DFT results

| Formula | Case | Theory | Remark | Infrared intensity per cell for polarization perpendicular to the surface [km/mol] |
|---|---|---|---|---|
| SiO₂(101) (α-cristobalite, 4.9 single silanols/nm²) | band of the O-H stretch of weakly hydrogen-bonded OH bonded to Si (the lower in wavenumber of 2 such; 3 modes per cell) at the reacting site before the step O-SiMe3* + AlCl3 → O-AlCl2* + SiMe3Cl (earlier: SiMe3(NMe2) binds at O-H and loses NMe2 as HNMe2), 1.6 nm² supercell | DFT (PBEsol) | not checked against measurements | 42 |